Calculated properties

triiron aluminide (Fe<sub>3</sub>Al) [Immm] by r²SCAN => net spin moment 1.86 μ_B/atom [measured: Fe3Al (Fm-3m): saturation moment per atom = 1.3 μB]
CsYP2Se7 [C2] by r2SCAN+rVV10 => E_above_hull 37 meV atom⁻¹, cohesive energy (E<sub>coh</sub>) 3.67 eV/atom, ρ<sub>calc</sub> 4.16 g cm⁻³
defect chalcopyrite CdGa2Se4 [I-4] by r2SCAN+rVV10 => Se 4p-band center vs. VBM (occupied states) -2.11 eV
Li<sub>2</sub>TaO<sub>3</sub> [Fddd] by r²SCAN => 5d-projected electron count per Ta site in the occupied bands 2.8, Ta 5d-band center vs. VBM (occupied states) -5.19 eV, 2p-projected electron count per O site in the occupied bands 5.1, O 2p-band center vs. VBM (occupied states) -5.56 eV
calcium hydroxide chloride (Ca(OH)Cl) [P3m1] by r2SCAN+rVV10 shifted to the HSE06 gap => n<sub>o</sub>(589 nm) 1.70, index of refraction along c at a wavelength of 589 nm 1.68
Sc<sub>4</sub>Zn<sub>2</sub>InGa [R-3m] by r²SCAN => elastic stiffness constant C<sub>11</sub> 164 GPa, elastic stiffness constant C<sub>12</sub> 51.0 GPa, elastic stiffness constant C<sub>13</sub> 29.0 GPa, elastic stiffness constant C<sub>33</sub> 187 GPa, elastic stiffness constant C<sub>44</sub> 39.1 GPa, elastic stiffness constant C<sub>14</sub> -24.8 GPa
Co<sub>2</sub>Sn<sub>3</sub> [R-3c] by r²SCAN => principal EFG component V<sub>zz</sub> at the Co site -1.21 ×10²¹ V/m², quadrupole asymmetry parameter for cobalt 0.00, magnitude of the Co quadrupole coupling constant 12.2 MHz, highest NQR transition frequency for Co 2.62 MHz, principal EFG component V<sub>zz</sub> at the Sn site 25.5 ×10²¹ V/m², quadrupole asymmetry parameter for tin 0.53
La<sub>2</sub>Bi<sub>2</sub>Ti<sub>3</sub>O<sub>12</sub> [Fmm2] by r2SCAN shifted to the HSE06 gap => photon energy at which the direct absorption coefficient reaches 1 μm⁻¹ 4.08 eV, computed absorption onset energy minus bandgap 0.60 eV, photon energy at which the direct absorption coefficient reaches 10 μm⁻¹ 4.70 eV, direct absorption coefficient at 589 nm 0.00 per μm, photovoltaic efficiency limit of a 0.5 μm film from direct optical transitions 0.1 %
Pd<sub>5</sub>Zn [Cmmm] by r²SCAN => B<sub>0</sub> 177 GPa
Ti<sub>6</sub>TaBi [Amm2] by r²SCAN => distance between nearest titanium atoms 2.73 Å, minimum titanium–tantalum bond distance d<sub>min</sub> 2.76 Å, minimum titanium–bismuth bond distance d<sub>min</sub> 2.89 Å
MgNiZn<sub>4</sub> [Pmma] by r²SCAN => (ρλ)_max (worst transport axis) 12.3 ×10⁻¹⁶ Ω m²
Ba2RhPdIn6 [Immm] by r²SCAN => interband imaginary permittivity ε″ at 0.5 eV 28, interband imaginary permittivity ε″ at 0.75 eV 32, interband imaginary permittivity ε″ at 1 eV 35, interband imaginary permittivity ε″ at 1.25 eV 38, interband imaginary permittivity ε″ at 1.5 eV 34, interband imaginary permittivity ε″ at 2 eV 25
Cr3N2 [C2/m] by r²SCAN => V/N 9.7 Å3/atom
MnGa<sub>2</sub>AsO<sub>8</sub> [Cmmm] by r²SCAN => T<sub>C</sub> 135 K, magnetic transition temperature from mean-field theory (MFT) 174 K, Curie–Weiss temperature 174 K, bandwidth of the spin-wave dispersion 60 meV
Mn<sub>2</sub>NiPd<sub>5</sub> [I4/mmm] by r²SCAN => spectral reflectance R(λ) at 450 nm 62 %, spectral reflectance R(λ) at 550 nm 57 %, spectral reflectance R(λ) at 633 nm 53 %, spectral reflectance R(λ) at 650 nm 53 %
trigonal CsHgAl2I8 (cesium mercury aluminum iodide) [P-3] by r2SCAN+rVV10 => V/N 42.0 Å3/atom
Mg3MoN4 [C2/m] by r²SCAN => rate of change of the band gap with pressure -69.1 meV/GPa, computed volume deformation potential of the band gap a<sub>V</sub> 7.06 eV, computed volume deformation potential of the minimum direct band gap 3.80 eV, K 102 GPa
C<sub>7</sub>H<sub>7</sub>Ag<sub>2</sub>BrO<sub>8</sub>S [P-1] by r2SCAN+rVV10 => elastic stiffness constant C<sub>24</sub> 6.9 GPa, elastic stiffness constant C<sub>25</sub> 4.4 GPa, elastic stiffness constant C<sub>26</sub> 0.3 GPa, elastic stiffness constant C<sub>34</sub> 0.6 GPa, elastic stiffness constant C<sub>35</sub> 4.6 GPa, elastic stiffness constant C<sub>36</sub> -1.7 GPa
Rb<sub>3</sub>Li<sub>2</sub>NpCl<sub>9</sub> [P-3m1] by r2SCAN+U => volume magnetization μ<sub>0M</sub> 0.083 T
CsRb<sub>2</sub>PuI<sub>8</sub> [P2/m] by HSE06 => computed VBM–CBM gap 0.00 eV
YPdCuSi<sub>2</sub> [I-4m2] by r²SCAN => formation energy per atom -0.81 eV/atom
Zr3Rh4Zn [R-3m] by r²SCAN => Bader volume averaged over Zr sites 12.8 Å^3, Bader volume averaged over Rh sites 20.4 Å^3, Bader volume averaged over Zn sites 13.6 Å^3
Sr<sub>4</sub>Ga(CN<sub>2</sub>)N<sub>3</sub> [P2<sub>1</sub>/c] by r²SCAN => modulus of rigidity 38.4 GPa, elastic modulus (E) 96.2 GPa, negative ratio of transverse to axial strain 0.25, ρ<sub>calc</sub> 4.52 g cm⁻³, K 60.1 GPa, A<sub>U</sub> 0.81 [measured: Sr4Ga(CN2)N3 (monoclinic): density = 4.532 g/cm³ (150 K, calculated from X-ray cell)]
Ra<sub>4</sub>Cu<sub>2</sub>Sc<sub>2</sub>O<sub>9</sub> [Fmmm] by r2SCAN+U => E_above_hull 0.0 meV atom⁻¹, ρ<sub>calc</sub> 7.39 g cm⁻³, E<sub>form</sub> (SOC) -2.671 eV/atom